Calculated properties

| compound | symmetry | system | method | remark | result |
|---|---|---|---|---|---|
| Si | - | N<sub>i</sub>, 1E20 defects/cc, defect charge +1, free-carrier scattering off | HSE06 (partly with r2SCAN force constants) + T-matrix and Boltzmann transport | the same calculation in r2SCAN missed its lab check on dopants that give free carriers; from a small supercell, whose images affect the defect strongly | mean phonon-defect scattering rate (1 THz) 0.46 ns⁻¹; mean phonon-defect scattering rate (1.5 THz) 3.7 ns⁻¹; mean phonon-defect scattering rate (2 THz) 36 ns⁻¹; mean phonon-defect scattering rate (3 THz) 64 ns⁻¹; mean phonon-defect scattering rate (4 THz) 100 ns⁻¹; mean phonon-defect scattering rate (6 THz) 86 ns⁻¹ |
| V_O–N complex near the a-Al<sub>2</sub>O<sub>3</sub>/a-InGaZn<sub>4</sub>O<sub>7</sub> interface | - | within non-crystalline InGaZn<sub>4</sub>O<sub>7</sub>, 1.0 Å from interface no. 1 | hybrid DFT (HSE06) | one site in one model; includes a wider rearrangement of the stack; this method missed its lab check | transition level above valence band of amorphous InGaZn4O7 (+2/0) 1.38 eV; transition level above valence band of amorphous InGaZn4O7 (+2/-1) 1.34 eV |
| gaseous SeI4⁺ | - | doublet, rearranged, cation of: selenium tetraiodide | ωB97X-D3(BJ) | - | shortest Se-I distance 2.438 Å |
| gas-phase reaction TaO(NH2)3 → TaO(NH2)2 + NH2 | - | - | a collision-limit estimate on ωB97M-V//PBE0-D3(BJ) | not checked against measurements; a structure keeps a stray imaginary mode | log10 of an upper bound on the high-pressure rate constant in s⁻¹ (200 °C) -28.9; log10 of an upper bound on the high-pressure rate constant in s⁻¹ (300 °C) -20.8; log10 of an upper bound on the high-pressure rate constant in s⁻¹ (400 °C) -15.1 |
| the bcc Mo(110) / Nb-terminated A15 Nb3Al(001) junction | - | listed from the bottom up, matched at 12:3 surface cells, strained by up to 2.6%, close-packed rows parallel | DFT (PBEsol) | the same calculation in r2SCAN missed its lab check; an idealized interface | work of adhesion (between the lower Mo and the upper Nb3Al) 5.15 J/m² |
| interstitial H near the interface of nitrided SiO2 on 4H-SiC(11-20) | - | 6.8 Å into the 4H-SiC from interface 2, bonded to 1 C at charge +1, bonded to 4 Si at charge -1, Fermi level at the VBM of 4H-SiC, against H2 molecules | DFT (r2SCAN) | one site in one model; not checked against measurements | formation energy (charge +1) 1.06 eV; formation energy (charge 0) 2.98 eV; formation energy (charge -1) 3.83 eV |
| 4H-SiC | P63mc | interstitial Fe, 4H polytype, charge +1, spin 3/2, about C3v symmetry, nucleus: Si with 4 C at 1.86 to 1.88 Å, 3.93 Å from the atom with the most spin, mean of 3 alike | hybrid DFT (HSE06) | - | net spin on the atom (in its Voronoi cell) 0.014 electrons; net s spin on the atom (in its PAW sphere) 0.004 electrons; net p spin on the atom (in its PAW sphere) 0.008 electrons; net d spin on the atom (in its PAW sphere) 0.001 electrons |
| slab model of the monoclinic HfO<sub>2</sub> (100) surface (P21/c, free-standing, 6 cation layers) | - | HCl adsorbed on both faces, 1 per 27 Å² on each | r2SCAN+rVV10 | not checked against measurements | change from the bulk in the spacing between cation layers 1 and 2 (counted from the surface, mean of both faces) -0.1 %; change from the bulk in the spacing between cation layers 2 and 3 (counted from the surface, mean of both faces) -0.1 %; change from the bulk in the spacing between cation layers 3 and 4 (counted from the surface, mean of both faces) -0.4 % |
| antimony–bismuth neutral-atom pair in isolation | - | head-on impact, CM-frame energies, lowest electronic state obtained | scalar-relativistic r2SCAN | not checked against measurements | distance of closest approach (at 300 eV) 1.051 Å; distance of closest approach (at 1000 eV) 0.787 Å; distance of closest approach (at 3000 eV) 0.577 Å |
| gas-phase dissociative electron attachment e⁻ + ZnEtBr → ZnBr⁻ + C2H5 | - | - | B2GP-PLYP-D3(BJ)//ωB97X-D3(BJ) | not checked against measurements | thermochemical threshold energy at 0 K 0.65 eV |
| perovskite polymorph of AgTaO<sub>3</sub> | - | sp. gr. R-3c, zero-stress lattice held fixed, one domain at 0 K, pseudocubic a, b, c from shortest to longest | DFT (PBEsol) | the same calculation in r2SCAN+rVV10 missed its lab check; the soft mode is very sensitive to the pseudopotentials | permittivity between fields of ±1 MV/cm (along c) 176; polarization induced by 1 MV/cm (along c) 15.47 μC/cm²; energy density stored at 1 MV/cm (along c) 5.73 J/cm³ |
| IrAl | Pm-3m | slip by 1/2[1-11] on (110), under 2% tensile biaxial strain in the plane | DFT (r2SCAN) | not checked against measurements | greatest restoring stress (relaxed only along the normal) 12.69 GPa; fault energy after the whole slip (relaxed only along the normal) 1612 mJ/m² |
| a-SiO<sub>2</sub> with 4.1 surface OH sites per nm² | - | band of the O-H stretch of OH bonded to Si (2 modes per cell) at the reacting site before the step O-H* + SiH3(NiPr2) → O-SiH3* + HNiPr2, in-plane cell area of 1.5 nm² | DFT (PBEsol) | one small patch, and a learned potential made the glass | mean length of the stretching bonds 0.970 Å |
| aqueous conversion of [Mn(NH2OH)(H2O)5]²⁺ (octahedral, sextet, ligand bound by 1 O on N, protonated at amine N) to [Mn(NH2OH)(H2O)6]²⁺ (capped trigonal prismatic, sextet, ligand bound by 1 amine N, protonated at O on N) | - | balanced by liquid water; ligand, in any protonation state: hydroxylamine | r2SCAN-D4/SMD//B3LYP-D4 with no outer waters | not checked against measurements | standard Gibbs energy change at 25 °C 12.9 kJ/mol |
| gas-phase ligand exchange between AlF<sub>3</sub> and BH<sub>3</sub> to form AlHF<sub>2</sub> and BH<sub>2</sub>F | - | - | PW6B95-D3(BJ)//ωB97X-D3(BJ) | not checked against measurements | reaction enthalpy at 298 K 10.0 kJ/mol |
| tellurium–cesium neutral-atom pair in isolation | - | lowest-energy state found, with respect to the isolated atoms | scalar-relativistic r2SCAN | not checked against measurements | interaction energy (0.8 Å apart) 803.5 eV; interaction energy (0.9 Å apart) 517.9 eV; interaction energy (1 Å apart) 338.7 eV; interaction energy (1.1 Å apart) 228.1 eV; interaction energy (1.2 Å apart) 157.6 eV; interaction energy (1.3 Å apart) 110.9 eV |
| alpha-Si<sub>3</sub>N<sub>4</sub> | - | Bi<sub>Si</sub>, Wyckoff position 6c, coordinated by 4 N at an average distance of 1.74 Å | r2SCAN with HSE06 band edges + a polaron self-interaction correction | a charge may not be stable; this method missed its lab check on levels | zero phonon line (electron capture at charge 0) 3.60 eV; relaxation energy (electron capture at charge 0) 0.90 eV; mean phonon energy (electron capture at charge 0) 90 meV; lower bound on the Huang Rhys factor (electron capture at charge 0) 10.0; classical barrier to nonradiative capture (electron capture at charge 0) 2.04 eV; emission width at 300 K (electron capture at charge 0) 0.69 eV |
| aqueous conversion of [Pb(C3H2O4)(H2O)3] (distorted seesaw, singlet, ligand bound by 1 carboxyl O) to [Pb(C3H2O4)(H2O)] (trigonal pyramidal, singlet, ligand bound by 2 carboxyl O) | - | balanced by liquid water; ligand, in any protonation state: malonate | ωB97M-V/SMD//B3LYP-D4 with no outer waters | not checked against measurements | standard Gibbs energy change at 25 °C -13.7 kJ/mol |
| gas-phase reaction e + SiCl<sub>2</sub>(CO) → SiCl(CO) + Cl⁺ + 2e | - | - | CCSD(T)//ωB97X-D3(BJ) | not checked against measurements | thermochemical threshold energy at 0 K 16.78 eV |
| clean Ru(0001) | - | iodoethane adsorbed, 10 Pa gas pressure, 1.01 nm² cell | transition-state theory on rev-vdW-DF2//r2SCAN+rVV10 | this method missed its lab check on desorption | log10 of the equilibrium fractional coverage by the intact molecule, ignoring reactions (250 °C) -0.1 |
| adsorbate-free α-Al<sub>2</sub>O<sub>3</sub>(0001) | - | etch step F2(g) → F (on 1 Al) + F (on 1 O) (F2 breaking its F-F bond), simulation cell of 1.37 nm² | r2SCAN+rVV10 | - | highest occupied level of the slab (before the step, relative to vacuum) -6.70 eV; lowest unoccupied level of the slab (before the step, relative to vacuum) -1.34 eV; change in the cell's outward dipole (with the products adsorbed, from the surface before the step) -0.42 e Å |
| CHCHO* → CHCO* + H* on Rh(211) | - | - | harmonic transition-state theory on r2SCAN+rVV10//rev-vdW-DF2 | the same calculation in rev-vdW-DF2 missed its lab check on barriers; the slab's lower magnetic state isn't used | log10 of the forward rate constant in s⁻¹ (200 °C) 7.0; log10 of the forward rate constant in s⁻¹ (300 °C) 8.1; log10 of the forward rate constant in s⁻¹ (400 °C) 8.8; log10 of the backward rate constant in s⁻¹ (300 °C, per site at unit coverages) -0.3 |
| gas-phase reaction Ti(NMe2)4(OH2) → Ti(NMe2)4 + H2O | - | - | ωB97M(2)//PBE0-D3(BJ) | not checked against measurements; a ligand is only loosely held | bond dissociation enthalpy at 298 K 20.4 kJ/mol |
| gas-phase dissociative ionization e⁻ + Ni(CO)2(CNMe) → Ni(CO)2⁺ + CNMe + 2 e⁻ | - | CNMe: methyl isocyanide | PBE0-D3(BJ)//ωB97X-D3(BJ) | not checked against measurements; the double hybrid and the other functionals disagree | thermochemical threshold energy at 0 K 9.11 eV |
| clean W(110) | - | reaction MoCl5 → MoCl5* (between the inhibitors) at a full inhibitor layer of butylamine (bound by BuNH2 → C4H10N* + ½ H2; 6.1 per nm²), less one molecule per cell,, A = 1.48 nm² per cell | optB88-vdW//r2SCAN+rVV10 | not checked against measurements; the top may be a constrained point on the way into the layer | transition-state energy (relative to the separated reactants) -0.90 eV |
| the gas-phase reaction Cu(thd)2 + H2 → CuH(thd) + Hthd | - | thd: 2,2,6,6-tetramethyl-3,5-heptanedionato | r2SCAN-D4//PBE0-D3(BJ) | not checked against measurements | reaction enthalpy at 298 K 146.3 kJ/mol |
| helium–yttrium neutral-atom pair in isolation | - | head-on impact, CM-frame energies, lowest electronic state obtained | scalar-relativistic PBE0 | not checked against measurements | distance of closest approach (at 1000 eV) 0.2525 Å; distance of closest approach (at 3000 eV) 0.143 Å |
| solid Al(C7H13N2)(Me)2 (C7H13N2 has SMILES CN=C(C)C=C(C)[N-]C) | - | molecular crystal, space group Pmmn, 2 formula units per primitive cell | rev-vdW-DF2 | this method missed its lab check on differences between like compounds | change in zero-point energy on sublimation -4.3 kJ/mol |
| product complex of the gas-phase reaction Si(OCH3)3(CH2CH2CH3) + Si(OH)3(Si(OH)3) → Si(OCH3)2(Si(OH)3)(CH2CH2CH3) + Si(OH)3(OCH3) | - | singlet; second reactant: a molecular model of an oxygen vacancy, which is an Si-Si bond; surface modeled: silica | ωB97M-V//ωB97X-D3(BJ) | not checked against measurements | enthalpy at 298 K relative to the separated reactants -69.7 kJ/mol |
| zinc-blende GaP | F-43m | interstitial Cr, in the growth that favours it most, with chemical potentials relative to the elements of -0.14 eV for Cr | r2SCAN with HSE06 band edges | a lower state may be missing; not checked against measurements | formation energy with Fermi level at valence band top (charge +2) 0.98 eV; formation energy with Fermi level at valence band top (charge +1) 1.11 eV; formation energy with Fermi level at valence band top (charge 0) 3.11 eV; formation energy with Fermi level at valence band top (charge -1) 5.36 eV; formation energy with Fermi level in mid gap 2.24 eV |
| H interstitial in an amorphous In-Zn mixed oxide (In:Zn = 2:1 by moles of metal) | - | 168-atom supercell, sample 2 | HISS | a learned potential made the glass; the activation energy is too high, to judge by measurements | long-range migration barrier from the deepest site (charge +1) 1.49 eV |
| amorphous gallium zinc oxide (1:5 Ga:Zn) with one O replaced by N | - | site: O, original coordination: 4 Zn (1.89, 1.94, 1.96, 2.19 Å) | HISS | a learned potential made the glass; not checked against measurements, and a related check on crystals missed; one site in one model | reaction energy of filling the O vacancy (negative if favourable) (from ½N2, charge 0 when empty and -1 when filled, Fermi level at the conduction band minimum) 0.07 eV; reaction energy of filling the O vacancy (negative if favourable) (from ½N2, charge +2 when empty and -1 when filled, Fermi level at the conduction band minimum) -1.11 eV |